## amorphous SiO2 with 4.1 OH per nm², etch step (*O)2SiF2 + HF(g) + HF(g) → (*O)SiF3 + *OH + HF(g) (HF breaking the Si-O back bond, with a second HF as the proton's relay), at a site where one Si atom starts bonded to F at 1.58, F at 1.58, O at 1.59, O at 1.61 Å, 1.45 nm² cell
r2SCAN+rVV10 results
remark: one patch of a glass that a learned potential made; one site of one small amorphous model; the reference surface relaxed to a lower form; the surface is metastable, as it has a lower form
equilibrium length of the newly formed Si-F bond in the optimized product structure: 1.58 Å
equilibrium length of the newly formed O-H bond in the optimized product structure: 0.96 Å

## amorphous SiOCN containing 11 atomic percent hydrogen (modeled as Si40O40N18C10H14), one HCl molecule
rev-vdW-DF2 on r2SCAN+rVV10 geometries results
remark: not checked against measurements; the glass is a bond-switching model; for the intact gas, which may also react with the glass
gas permeation barrier, taken as the maximum insertion energy along the easiest path through the glass with respect to the free gas (median of 5 supercells): 1.15 eV
median Ea for diffusion (highest transition state on the easiest route through the glass vs. the most stable site, n = 5 cells): 1.71 eV

## amorphous In-Zn oxide (In:Zn = 1:2), 13 non-hydroxyl O atoms (those within 4 Å of the defect) at interstitial H (charge +1; as a hydroxyl; nearest metals Zn at 2.5 Å, Zn at 2.6 Å, In at 2.6 Å, In at 2.6 Å and Zn at 2.8 Å)
r2SCAN results
remark: not checked against measurements; a learned potential made the glass; without the cell's charged background, about 0.2 eV higher per unit of positive charge
average O 1s XPS binding-energy shift (initial-state approximation, referenced to the same atoms without the defect): 0.12 eV

## a-In-Zn-O (cation ratio In:Zn = 1:3), O atom (bonded to 2 In and 2 Zn at 1.98 to 2.20 Å), undefected host, quenched structure no. 1
r2SCAN results
remark: such values missed their lab check; a learned potential made the glass
NQCC C_Q for ¹⁷O: 2.21 MHz
EFG asymmetry parameter η: 0.81

## a free-standing (100) film of 8 cation layers cut from tetragonal (P42/nmc) ZrO2, indexed on a 3.6 × 3.6 × 5.2 Å cell, 1×2 cell, bare
r2SCAN+rVV10 results
remark: not checked against measurements; it may have no barrier to the lower form; only metastable
bond length averaged over cation layer 1 counting inward from the surface with the higher vacuum level E_vac: 2.130 Å
bond length averaged over cation layer 2 counting inward from the surface with the higher vacuum level E_vac: 2.141 Å
bond length averaged over cation layer 3 counting inward from the surface with the higher vacuum level E_vac: 2.178 Å
bond length averaged over cation layer 4 counting inward from the surface with the higher vacuum level E_vac: 2.157 Å
bond length averaged over cation layer 5 counting inward from the surface with the higher vacuum level E_vac: 2.163 Å
bond length averaged over cation layer 6 counting inward from the surface with the higher vacuum level E_vac: 2.148 Å

## isolated neutral Ge–Sn atom pair, lowest-energy spin-unrestricted solution found
scalar-relativistic PBE0 results
remark: unlike r2SCAN's
net number of unpaired spins at a separation of 0.4 Å: 2

## Si(111) with one H bonded to every outermost Si atom, etch step (*Si)SiH2(OH) → *Si(OH) + SiH2(g) (SiH2 leaving), in-plane supercell area: 1.15 nm2
ωB97M-V//r2SCAN+rVV10 results
remark: r2SCAN+rVV10 missed its lab check on barriers; a structure isn't fully relaxed; the products lie above the transition state; the saddle covers only part of the step
Ea,overall (largest rise from any state to a later one, incl. desorption): 2.80 eV

## the reaction CCN* → CN* + C* on Si-terminated NiSi2(111)
RPBE//rev-vdW-DF2 results
energy barrier for the surface reaction from the adsorbed initial state: 1.82 eV

## Br2 adsorbed on bare anatase TiO2(101), coverage 0.86 per nm², intact
ωB97M-V//r2SCAN+rVV10 results
remark: not checked against measurements
E_ads (negative for stable adsorption): -0.51 eV

## clean amorphous InGaZnO4 surface, O atom (bonded to H and O; donating an H bond to O) of intact adsorbed H2O2, areal coverage of 0.86 per square nanometer
r2SCAN ΔSCF on r2SCAN+rVV10 geometries results
remark: its lab check passed, but had no case like this; one small patch, and a learned potential made the glass; at best metastable, as a reacted form is lower
O 1s initial-state shift vs. the substrate line: 1.33 eV

## W adatom on the Se side of free-standing monolayer Janus 2H-WSSe
r2SCAN+rVV10 results
remark: the same atoms are lower as another defect; not checked against measurements
neutral defect formation energy referenced to bcc W: 7.26 eV

## bixbyite indium sesquioxide, nearest-neighbor O_i–O_i pair, ground-state structure at each charge state q
r2SCAN results
remark: not checked against measurements
relaxation volume of the defect with charge 0: 16.2 Å3
lowest (most negative or least positive) strain derivative of the formation energy among defect orientations, (001) biaxial tension, q = 0: -190 meV/%
biaxial strain coefficient of the defect formation energy ((001) plane, tensile positive), highest value over all orientations, charge state 0: -155 meV/%
dE_f/dε for uniaxial stress ∥ [110] (ε > 0 in tension, q = 0, min. over orientations): -115 meV/%
strain derivative of the defect formation energy for uniaxial stress along [110] (tensile strain positive), charge state 0, maximum over defect orientations: -14 meV/%